Computed values

* (100)-oriented CoNiInSb surface [P2₁, monoclinic], 14.6 Å slab: r2SCAN meta-GGA average nearest-neighbor distance ⟨d_NN⟩ 2.539 Å, vertical distance between the film's topmost and bottommost nuclei 14.11 Å, smallest interatomic separation 2.471 Å
* CaFeSn3 [I4mm], (100) surface, 7.1 Å film: DFT (PBEsol) average nearest-neighbor distance ⟨d_NN⟩ 2.669 Å, vertical distance between the film's topmost and bottommost nuclei 5.017 Å, smallest interatomic separation 2.473 Å
* (101)-oriented PtTe surface [P4₂/mmc, tetragonal], 6.8 Å slab: r2SCAN meta-GGA average nearest-neighbor distance ⟨d_NN⟩ 2.539 Å, vertical distance between the film's topmost and bottommost nuclei 4.929 Å, smallest interatomic separation 2.522 Å
* (100)-oriented K₃F₂Br surface [Immm, orthorhombic], 4.3 Å slab: HSE06 hybrid DFT average nearest-neighbor distance ⟨d_NN⟩ 2.620 Å, vertical distance between the film's topmost and bottommost nuclei 2.264 Å, smallest interatomic separation 2.528 Å
* (100)-oriented YSc₂N₃ surface [P4/nmm, tetragonal], 9.8 Å slab: r2SCAN meta-GGA average nearest-neighbor distance ⟨d_NN⟩ 2.175 Å, vertical distance between the film's topmost and bottommost nuclei 8.383 Å, smallest interatomic separation 2.076 Å
* (100)-oriented TaVSi surface [P4/nmm, tetragonal], 8.8 Å slab: r2SCAN meta-GGA average nearest-neighbor distance ⟨d_NN⟩ 2.518 Å, vertical distance between the film's topmost and bottommost nuclei 7.314 Å, smallest interatomic separation 2.466 Å
* (100)-oriented LaIr₂Al₂ surface [P4/nmm, tetragonal], 12.8 Å slab: r2SCAN meta-GGA average nearest-neighbor distance ⟨d_NN⟩ 2.598 Å, vertical distance between the film's topmost and bottommost nuclei 11.16 Å, smallest interatomic separation 2.405 Å
* (10-11)-oriented Mo₂Al surface [P-3m1, trigonal], 4.4 Å slab: r2SCAN meta-GGA average nearest-neighbor distance ⟨d_NN⟩ 2.482 Å, vertical distance between the film's topmost and bottommost nuclei 3.227 Å, smallest interatomic separation 2.376 Å
* (001)-oriented NbCoGe surface [Pnma, orthorhombic], 10.6 Å slab: r2SCAN meta-GGA average nearest-neighbor distance ⟨d_NN⟩ 2.437 Å, vertical distance between the film's topmost and bottommost nuclei 9.164 Å, smallest interatomic separation 2.295 Å
* (001)-oriented VW₂Si₆ surface [C222, orthorhombic], 12.9 Å slab: r2SCAN meta-GGA average nearest-neighbor distance ⟨d_NN⟩ 2.470 Å, vertical distance between the film's topmost and bottommost nuclei 10.90 Å, smallest interatomic separation 2.414 Å
* Y3Pd2Al [P4/mmm], (110) surface, 9.8 Å film: r2SCAN meta-GGA average nearest-neighbor distance ⟨d_NN⟩ 2.909 Å, vertical distance between the film's topmost and bottommost nuclei 7.586 Å, smallest interatomic separation 2.802 Å
* (010)-oriented WSb₂S surface [C2/m, monoclinic], 6.4 Å slab: r2SCAN meta-GGA average nearest-neighbor distance ⟨d_NN⟩ 2.541 Å, vertical distance between the film's topmost and bottommost nuclei 5.220 Å, smallest interatomic separation 2.247 Å
* Cd4S3Te [R3m], (11-20) surface, 4.2 Å film: HSE06 hybrid DFT average nearest-neighbor distance ⟨d_NN⟩ 2.500 Å, vertical distance between the film's topmost and bottommost nuclei 3.215 Å, smallest interatomic separation 2.457 Å
* (010)-oriented Ag₇Cu₃ surface [Amm2, orthorhombic], 6.0 Å slab: r2SCAN meta-GGA average nearest-neighbor distance ⟨d_NN⟩ 2.647 Å, vertical distance between the film's topmost and bottommost nuclei 4.195 Å, smallest interatomic separation 2.437 Å
* (11-20)-oriented ordered Sr₀.₂₅Ca₀.₇₅Cu surface [P3m1, trigonal], 10.4 Å slab: r2SCAN meta-GGA average nearest-neighbor distance ⟨d_NN⟩ 2.692 Å, vertical distance between the film's topmost and bottommost nuclei 8.639 Å, smallest interatomic separation 2.360 Å
* (10-10)-oriented LaNi₂Ga surface [P6₃/mmc, hexagonal], 7.2 Å slab: r2SCAN meta-GGA average nearest-neighbor distance ⟨d_NN⟩ 2.471 Å, vertical distance between the film's topmost and bottommost nuclei 5.806 Å, smallest interatomic separation 2.359 Å